Calculated properties

| Crystal | Space group | Case | Method | Remark | Result | lab value |
|---|---|---|---|---|---|---|
| FeSi-type RuSi | P213 | +1.5% biaxial strain in the (110) plane | MACE-MPA-0 (machine-learned potential) | - | ΔE vs. the undeformed cell 7.142 meV/atom; average in-plane normal stress (+ tensile, − compressive) 5.474 GPa | - |
| Li₂Sr₂PAs | Pmm2 | - | GGA-PBE | without LO-TO splitting | maximum zone-center phonon frequency (no LO-TO splitting) 410 cm⁻¹ | - |
| Be₂AsI | P3m1 | - | LDA (VWN) | - | mh* (harmonic average over directions) 0.411 m_0 | - |
| Fe-Co-Ni compound FeCoNi₂ | Pmm2 | - | MACE-MPA-0 (machine-learned potential) | - | V/N 11.2 Å^3/atom | - |
| Sc₃InGaN₅ (scandium indium gallium nitride) | I4mm | +0.5% uniaxial strain along [001] | GGA-PBEsol | - | calculated bandgap 0.35 eV | - |
| Zr₂TiMoTe₈ (zirconium titanium molybdenum telluride) | P2/m | - | rev-vdW-DF2 | - | V/N 27.4 Å^3/atom | - |
| B2 TiCu | Pm3̄m | - | GGA-PBE | doubtful | largest on-site spin moment 0.610 Bohr magnetons; Voigt-Reuss-Hill Poisson ratio ν_VRH 0.345; longitudinal acoustic velocity (polycrystalline average) 5.455 km s⁻¹; vt (polycrystal) 2.656 km s⁻¹; Debye temperature ΘD from the average sound velocity 362.8 K | Cu0.5Ti0.5 (alloy, amorphous): Debye temperature = 326 K (calorimetric, melt-spun ribbon, from low-temperature T^3 term, pulse calorimetry); TiCu (amorphous): Poisson's ratio = 0.36 (293 K) |
| Mg₅Cd₃S₈ (magnesium cadmium sulfide) | P4̄2m | - | TPSS | - | calculated bandgap 2.62 eV | - |